Simulation summary

Co$_3$Ni (Pmm2, orthorhombic) by r2SCAN with spin–orbit coupling -> Ni orbital moment for magnetization along the b axis 0.043 μ_B, orbital magnetic moment of nickel with spins along c 0.039 μ_B
CoRh$_2$Sc$_3$ (P4/mmm, tetragonal) by r2SCAN with spin–orbit coupling -> orbital magnetic moment of cobalt with spins along c 0.039 μ_B, orbital magnetic moment of rhodium with spins along c -0.001 μ_B, μ$_{orb}$ of Co (spins ∥ a) 0.040 μ_B, μ$_{orb}$ of Rh (spins ∥ a) 0.004 μ_B